{"compound": "W2TiMoTe8", "space_group": "P1", "system": "neutral Te-site vacancy (site 3 of 4), 24-atom host supercell", "method": "SOGGA", "D(E) averaged from about 0.4 eV below to about 0.4 eV above EF [states/eV per atom]": 0.581}
{"compound": "Y2Pt9Ag", "space_group": "P4/mmm", "system": "neutral Y on the Pt site (site 4 of 4), 24-atom host supercell", "method": "PBEsol", "D(E) averaged from about 0.4 eV below to about 0.4 eV above EF [states/eV per atom]": 0.605}
{"compound": "Ti4MnCo", "space_group": "P2/m", "method": "r2SCAN", "D(E) averaged from about 0.4 eV below to about 0.4 eV above EF [states/eV per atom]": 1.126}
{"compound": "Ni2Cu7", "space_group": "P-62m", "method": "r2SCAN+rVV10", "D(E) averaged from about 0.4 eV below to about 0.4 eV above EF [states/eV per atom]": 0.635}
{"compound": "Mo5RuIrAl", "space_group": "Pmm2", "method": "r2SCAN+SOC", "D(E) averaged from about 0.4 eV below to about 0.4 eV above EF [states/eV per atom]": 0.589}
{"compound": "HfNi4Al3", "space_group": "P4/mmm", "system": "Pb at the Al position (site 3 of 3), 1 out of 12", "method": "HSE12s", "D(E) averaged from about 0.4 eV below to about 0.4 eV above EF [states/eV per atom]": 0.369}
{"compound": "Pd2As3N", "space_group": "P21", "method": "PBEsol", "D(E) averaged from about 0.4 eV below to about 0.4 eV above EF [states/eV per atom]": 0.293, "mixing energy relative to PdN2 and PdAs2 in the Pa-3 structure [meV per atom]": 219.9}
{"compound": "Sc3C2", "space_group": "R-3c", "system": "Hf at the Sc position, 1 out of 18", "method": "r2SCAN+SOC", "remark": "doubtful: the cells may differ in a second way, such as a distortion that only some of them made, so their differences needn't come from the stated change", "D(E) averaged from about 0.4 eV below to about 0.4 eV above EF [states/eV per atom]": 0.592}
{"compound": "SnSi3CGe3", "space_group": "Pmm2", "method": "r2SCAN", "D(E) averaged from about 0.4 eV below to about 0.4 eV above EF [states/eV per atom]": 0.124}
{"compound": "Sr2CaAl9", "space_group": "R-3m", "method": "MS-B86bl", "D(E) averaged from about 0.4 eV below to about 0.4 eV above EF [states/eV per atom]": 0.392}
{"compound": "Nb2Co3Cu", "space_group": "R-3m", "system": "neutral Nb-site vacancy, 24-atom host supercell", "method": "HSE06", "D(E) averaged from about 0.4 eV below to about 0.4 eV above EF [states/eV per atom]": 0.474, "DOS spin polarization near EF [%]": 5.55, "cell spin magnetic moment [μB]": 24.55, "largest atomic spin magnetic moment [μB]": 2.086}
{"compound": "NbPd9Ag2", "space_group": "P4/mmm", "system": "Au at the Pd position (site 1 of 4), 1 out of 18", "method": "PBEsol", "D(E) averaged from about 0.4 eV below to about 0.4 eV above EF [states/eV per atom]": 0.828}